compound & space group & case & method & remark & result \\
\hline
SrZnCu$_{2}$As$_{2}$ & P-3m1 & - & BEEF-vdW & - & density of states N(E) averaged over approximately E$_{F}$ ± 0.2 eV 0.157 states/eV per atom \\
Ta$_{2}$MoSi & Ama2 & - & r²SCAN+SOC & doubtful: the average over energy may be far from the value at the Fermi level itself, and can even change the other way & density of states N(E) averaged over approximately E$_{F}$ ± 0.2 eV 0.470 states/eV per atom \\
TaRuIrCu & Pmmm & - & WC & - & density of states N(E) averaged over approximately E$_{F}$ ± 0.2 eV 0.907 states/eV per atom; Fermi-surface average of v$_{F}$ 2.779 10⁵ m/s \\
In$_{3}$Sn & Pmmn & - & DFT (LDA) & doubtful & density of states N(E) averaged over approximately E$_{F}$ ± 0.2 eV 0.448 states/eV per atom \\
ZrCr$_{2}$Mn & F-43m & at the lattice parameters of TiCr$_{2}$Mn & optB88-vdW & - & density of states N(E) averaged over approximately E$_{F}$ ± 0.2 eV 0.678 states/eV per atom; Fermi-surface average of v$_{F}$ 4.063 10⁵ m/s; largest atomic spin magnetic moment 0.000 μB \\
CaRu2As2 & I4/mmm & - & DFT (LDA) & - & density of states N(E) averaged over approximately E$_{F}$ ± 0.2 eV 0.305 states/eV per atom \\
Hf$_{2}$InN & P6$_{3}$/mmc & - & AM05 & - & density of states N(E) averaged over approximately E$_{F}$ ± 0.2 eV 0.356 states/eV per atom \\
Co$_{2}$GaGe$_{2}$ & P-3m1 & - & BLYP & - & density of states N(E) averaged over approximately E$_{F}$ ± 0.2 eV 0.391 states/eV per atom \\
WMoSi & Pmmn & - & WC & - & density of states N(E) averaged over approximately E$_{F}$ ± 0.2 eV 0.483 states/eV per atom \\
ordered ScSb$_{0.2}$P$_{0.8}$ & Immm & at the lattice parameters of Y$_{5}$SbP$_{4}$ & AM05 & - & density of states N(E) averaged over approximately E$_{F}$ ± 0.2 eV 0.169 states/eV per atom \\
LaZnAl & Imm2 & ε$_{biax}$ = -1% in the (001) plane & DFT (PBEsol) & - & density of states N(E) averaged over approximately E$_{F}$ ± 0.2 eV 0.542 states/eV per atom; total energy per atom referenced to zero strain 1.718 meV atom⁻¹; average in-plane normal stress (+ tensile, − compressive) -1.152 GPa \\
Co$_{4}$AlIn$_{2}$Ge & Pmmm & +4.5% (001) biaxial strain, out-of-plane dimension fixed & DFT (PBEsol) & - & density of states N(E) averaged over approximately E$_{F}$ ± 0.2 eV 0.544 states/eV per atom; electron spin polarization in an energy window around E$_{F}$ 20.15 %; largest atomic spin magnetic moment 0.732 μB; total energy per atom referenced to zero strain 55.83 meV atom⁻¹; average in-plane normal stress (+ tensile, − compressive) 13.32 GPa \\
CaZnAl2 & R-3m & - & r²SCAN-L & - & density of states N(E) averaged over approximately E$_{F}$ ± 0.2 eV 0.394 states/eV per atom; Fermi-surface average of v$_{F}$ 6.442 10⁵ m/s \\
La2NiTe & R-3m & - & DFT (PBEsol) & - & density of states N(E) averaged over approximately E$_{F}$ ± 0.2 eV 0.583 states/eV per atom; Fermi-surface average of v$_{F}$ 2.738 10⁵ m/s; modulus of rigidity (Hill average) 17.77 GPa; polycrystalline Young's modulus (Hill) 48.44 GPa; elastic constant C$_{11}$ 81.70 GPa; elastic constant C$_{12}$ 43.12 GPa \\
LaAu$_{2}$Al & R-3m & - & AM05+SOC & - & density of states N(E) averaged over approximately E$_{F}$ ± 0.2 eV 0.778 states/eV per atom \\
Zr4Ge2CN & P-3m1 & - & r²SCAN+SOC & - & density of states N(E) averaged over approximately E$_{F}$ ± 0.2 eV 0.371 states/eV per atom \\
rhombohedral Ni$_{3}$C & - & - & hybrid DFT (HSE06) & - & density of states N(E) averaged over approximately E$_{F}$ ± 0.2 eV 0.347 states/eV per atom \\
Ta$_{3}$Mo$_{3}$Pt$_{2}$ & R32 & - & AM05 & - & density of states N(E) averaged over approximately E$_{F}$ ± 0.2 eV 1.030 states/eV per atom \\
TiNi4Cu & F-43m & - & TM & doubtful & density of states N(E) averaged over approximately E$_{F}$ ± 0.2 eV 0.608 states/eV per atom \\
Nb$_{2}$Cu & P4/nmm & - & r²SCAN+SOC & - & density of states N(E) averaged over approximately E$_{F}$ ± 0.2 eV 0.728 states/eV per atom \\
Ir3Au & R-3m & +2% biaxial strain in the (0001) plane, other dimensions held & DFT (PBEsol) & - & density of states N(E) averaged over approximately E$_{F}$ ± 0.2 eV 0.956 states/eV per atom; Fermi-surface average of v$_{F}$ 5.057 10⁵ m/s; total energy per atom referenced to zero strain 26.99 meV atom⁻¹; average in-plane normal stress (+ tensile, − compressive) 13.72 GPa \\
InAuSb2 & Cmmm & - & hybrid DFT (HSE06) & - & density of states N(E) averaged over approximately E$_{F}$ ± 0.2 eV 0.477 states/eV per atom \\
LaAuSn & P63mc & - & OFR2 & doubtful: the average over energy may be far from the value at the Fermi level itself, and can even change the other way & density of states N(E) averaged over approximately E$_{F}$ ± 0.2 eV 0.218 states/eV per atom \\
CaPd$_{2}$Sn & R-3m & uniaxial [1-100] strain of +4.5%, laterally clamped & DFT (PBEsol) & - & density of states N(E) averaged over approximately E$_{F}$ ± 0.2 eV 0.501 states/eV per atom; Fermi-surface average of v$_{F}$ 6.952 10⁵ m/s; total energy per atom referenced to zero strain 18.60 meV atom⁻¹; stress along the uniaxial loading direction (positive for tension) 6.265 GPa \\